First-principles data

Ca₂RhPt₃Sb₄ (P4̄m2, #115) was studied in r2SCAN meta-GGA, where its electronic DOS at the Fermi energy equals 0.58 per eV per atom.